Computed values

We ran HSE06 with spin-orbit coupling on trigonal Zn2GaSbSe2 [P-3m1] and found that its energy gap Eg from HSE06 with spin-orbit interaction is 0.00 eV.
We ran HSE06 with spin-orbit coupling on orthorhombic MgHfTa2N4 [Pmma] and found that its energy gap Eg from HSE06 with spin-orbit interaction is 0.20 eV and its E_inv (HSE06, negative for inverted bands) is 0.20 eV.